{"formula": "wurtzite GaN", "case": "defect pair of Fe on the Ga site and interstitial Li, Q = +1, S = 5/2, point group ~Cs", "xc": "PBEsol on HSE06 geometries", "net spin on all the Fe atoms [electrons]": 3.83, "net spin on all the Ga atoms [electrons]": 0.17, "net spin on all the Li atoms [electrons]": 0.01, "net spin on all the N atoms [electrons]": 0.98}